DFT results

Crystal	Space group	Method	Net moment [μB/atom]	measured
Pd2YGe2	No. 139	DFT-r2SCAN	0.00	-
Au2P3	No. 12	r2SCAN+rVV10	0.00	-
L1₁-ordered CuPt	-	DFT-r2SCAN	0.00	-
InPS4	No. 82	DFT-r2SCAN	0.00	-
ordered YOI0.5Br0.5	No. 160	r2SCAN+rVV10	0.00	-
K2SiF6	No. 164	DFT-r2SCAN	0.00	-
HfTe3	No. 63	rev-vdW-DF2	0.00	-
CuScGe	No. 129	DFT-r2SCAN	0.00	-
K3F7	No. 12	r2SCAN+rVV10	0.00	-
HgHfS3	C2/m	r2SCAN+rVV10	0.00	-
Al2Pt2La	No. 139	DFT-r2SCAN	0.00	-
ThAsSe	No. 129	DFT-PBEsol	0.00	-
Ru3PaC	No. 221	DFT-r2SCAN	0.00	-
Rb2Cu2TiS4	P42/mcm	r2SCAN+rVV10	0.00	-
BeB2C	R-3m	DFT-r2SCAN	0.00	-
MgGeO3	No. 33	DFT-r2SCAN	0.00	-
TlLi6Ge	No. 123	DFT-r2SCAN	0.00	-
MoYB4	No. 65	DFT-r2SCAN	0.00	-
YCaBC2	No. 11	DFT-r2SCAN	0.00	-
guyanaite (CrO2H)	No. 31	r2SCAN+U	0.00	-
GaBaH5	No. 31	DFT-r2SCAN	0.00	-
ilmenite-type MnNiO3	-	r2SCAN+rVV10	0.20	saturation moment per atom = 0.14 μB (ilmenite, approximate, per formula unit)
ZrSiTe	P4/nmm	DFT-PBE	0.00	-
RuTeSe	No. 198	DFT-r2SCAN	0.00	-